Computed values

At the EV93 level, the neutral F interstitial (F<sub>i</sub>) in MoTiS<sub>2</sub>Se<sub>2</sub> [P3m1] (24-atom cell) (remark: doubtful: the cell, or its vacuum, may be too small for this result) shows an average DOS within approximately ±0.4 eV of the Fermi level of 0.216 states/eV per atom.
At the rVV10 level, Ta<sub>2</sub>Fe<sub>3</sub>Sn intermetallic [P6<sub>3</sub>/mmc] shows an average DOS within approximately ±0.4 eV of the Fermi level of 0.994 states/eV per atom, a degree of spin polarisation around E<sub>F</sub> of 9.56 % and a largest local magnetic moment (spin contribution) of 1.689 μ_B.
According to GGA-PBEsol, a W dopant on a Nb site (W<sub>Nb</sub>) in NiNbP<sub>2</sub> (nickel niobium phosphide) [P6<sub>3</sub>/mmc] (1 in 8) has an average DOS within approximately ±0.4 eV of the Fermi level of 0.378 states/eV per atom.
According to optB86b-vdW, beta-W has an average DOS within approximately ±0.4 eV of the Fermi level of 0.434 states/eV per atom.
At the r²SCAN level, a neutral Sb vacancy (next to 1 B) in In4BSb5 [Cm] (30-atom cell) shows an average DOS within approximately ±0.4 eV of the Fermi level of 0.172 states/eV per atom.
According to GGA-PBEsol, a Re dopant on an Al site (Re<sub>Al</sub>) in CsCl-type AlRu (1 in 16) has an average DOS within approximately ±0.4 eV of the Fermi level of 0.681 states/eV per atom.
At the rVV10 level, Sb4AsTe7 [P-3m1] shows an average DOS within approximately ±0.4 eV of the Fermi level of 0.397 states/eV per atom, a G<sub>H</sub> of 12.27 GPa, a Hill-averaged Young's modulus of 33.18 GPa, an elastic tensor component C<sub>11</sub> of 56.25 GPa, an elastic tensor component C<sub>12</sub> of 39.54 GPa and an elastic tensor component C<sub>13</sub> of 27.15 GPa.
According to r²SCAN, YPd<sub>4</sub>Ga<sub>8</sub> intermetallic [C2/m] has an average DOS within approximately ±0.4 eV of the Fermi level of 0.299 states/eV per atom.
At the r2SCAN+SOC level, a neutral Mo antisite on the S site (Mo<sub>S</sub>) (site 5 of 8) in TaWMo<sub>2</sub>S<sub>8</sub> (tantalum tungsten molybdenum sulfide) [Pm] (24-atom cell) shows an average DOS within approximately ±0.4 eV of the Fermi level of 0.254 states/eV per atom.
According to GAM, a neutral In vacancy defect (Vac<sub>In</sub>) in ZrInSn intermetallic [Cmcm] (36-atom cell) has an average DOS within approximately ±0.4 eV of the Fermi level of 0.515 states/eV per atom.
According to HISS, RuCo<sub>2</sub>Ni<sub>3</sub>Al<sub>6</sub> intermetallic [Pmm2] has an average DOS within approximately ±0.4 eV of the Fermi level of 0.219 states/eV per atom, a degree of spin polarisation around E<sub>F</sub> of 5.11 % and a largest local magnetic moment (spin contribution) of 1.449 μ_B.
At the vdW-DF-C09 level, a neutral Zr vacancy defect (Vac<sub>Zr</sub>) (6-fold site) in Zr<sub>5</sub>TaGe<sub>4</sub> (zirconium tantalum germanide) [P4/m] (30-atom cell) shows an average DOS within approximately ±0.4 eV of the Fermi level of 0.652 states/eV per atom.
At the rVV10 level, a Ge dopant on a C site (Ge<sub>C</sub>) (site 2 of 8) in WSi<sub>7</sub>C<sub>8</sub> [Pm] (1 in 16) shows an average DOS within approximately ±0.4 eV of the Fermi level of 0.175 states/eV per atom.
At the HSE level, a neutral Cu-on-In antisite in NbCuIn2 [P4/mmm] (32-atom cell) shows an average DOS within approximately ±0.4 eV of the Fermi level of 0.247 states/eV per atom.
According to MS1, a neutral Sr monovacancy in cubic Sr2TiAlO6 [Fm-3m] (supercell of 40 atoms) has an average DOS within approximately ±0.4 eV of the Fermi level of 0.602 states/eV per atom.
According to HSE, a neutral Ni vacancy defect (Vac<sub>Ni</sub>) in Ni<sub>6</sub>In<sub>2</sub>N (nickel indium nitride) [Fm-3m] (36-atom cell) (remark: doubtful: the average over energy may be far from the value at the Fermi level itself, and can even change the other way) has an average DOS within approximately ±0.4 eV of the Fermi level of 0.330 states/eV per atom.